Computed values

[r2SCAN meta-GGA] trigonal Ti2W (space group P-3m1, no. 164): ρ × λ (worst axis) = 10.8 ×10⁻¹⁶ Ω m²
[r2SCAN meta-GGA] tetragonal SrAg8Ga4 (space group I4/mmm, no. 139): per-atom electron population of the occupied Ag(4d) states = 9.8, normalized first moment of the occupied Ag 4d projected density of states about EF = -5.17 eV, per-atom electron population of the occupied Ga(4s) states = 1.3, normalized first moment of the occupied Ga 4s projected density of states about EF = -6.88 eV, per-atom electron population of the occupied Ga(4p) states = 2.7, normalized first moment of the occupied Ga 4p projected density of states about EF = -3.42 eV
[r²SCAN+rVV10] cubic Cs3TeO4F (space group P-43m, no. 215): electron DOS effective mass = 0.70 m_0, 300 K effective density of conduction-band states NC = 1.5e+19 cm⁻³, energy separation to the next conduction band = 2.95 eV, hole effective mass = 3.4 m_0, mdh* = 22 m_0, valence-band effective DOS at 300 K = 2.6e+21 cm⁻³
[r2SCAN meta-GGA] monoclinic Ca2Mg3Ni2 (space group C2/m, no. 12): per-atom electron population of the occupied Ni(3d) states = 9.2, normalized first moment of the occupied Ni 3d projected density of states about EF = -1.34 eV
[r2SCAN meta-GGA] tetragonal Ca5Au2In (space group I4/mcm, no. 140): imaginary dielectric function ε2 (interband only) at 3 eV = 2.5, imaginary dielectric function ε2 (interband only) at 5 eV = 4.7
[r2SCAN meta-GGA] monoclinic Ba2Pd6Bi (space group C2/m, no. 12): density of electronic states at εF = 0.59 per eV per atom
[r2SCAN meta-GGA] orthorhombic IrInSn2 (space group Cmcm, no. 63): mean atoms-in-molecules (AIM) charge on Ir = -1.31 e, mean atoms-in-molecules (AIM) charge on In = 0.59 e, mean atoms-in-molecules (AIM) charge on Sn = 0.36 e
[r2SCAN meta-GGA] tetragonal Ti2VIr (space group P4/mmm, no. 123): bare Drude plasma energy = 3.30 eV, lowest of the three principal unscreened plasma energies = 3.24 eV, lowest plasmon frequency = 13.94 eV, αs (opaque sample) = 42 %, luminous transmittance T_lum for a 10 nm thin film = 21 %, width of the hyperbolic region = 0.00 eV
[r²SCAN+rVV10 shifted to the HSE06 gap] C4H20B6N2O14 (space group P-1): direct absorption onset at α = 1 μm⁻¹ = 8.18 eV, calculated onset energy in excess of the band gap Eg = 0.79 eV, direct absorption onset at α = 10 μm⁻¹ = 8.90 eV, coefficient of direct absorption for 589 nm light = 0.00 per μm, theoretical maximum power conversion efficiency of a 0.5 μm thick solar cell from direct absorption = 0.0 %
[r²SCAN+rVV10] triclinic C16H20CuN14 (space group P-1, no. 2): ∂Eg/∂p = -35.6 meV/GPa, calculated band-gap deformation potential dE_g/d ln V = 0.67 eV, calculated logarithmic volume derivative of the minimum direct bandgap = -0.06 eV, bulk modulus (K) = 18.7 GPa
[r²SCAN+rVV10] orthorhombic GeSbTe (space group Pnna, no. 52): centroid of the occupied Sb 5p PDOS (E_VBM = 0) = -2.57 eV, per-atom electron population of the occupied Te(5s) states = 1.8, centroid of the occupied Te 5s PDOS (E_VBM = 0) = -10.77 eV, per-atom electron population of the occupied Te(5p) states = 4.2, centroid of the occupied Te 5p PDOS (E_VBM = 0) = -2.26 eV
[r²SCAN+U] cubic Sr2FeRhO6 (space group Fm-3m, no. 225): closest Rh–O contact distance = 1.94 Å, closest Fe–O contact distance = 1.98 Å, closest Sr–O contact distance = 2.77 Å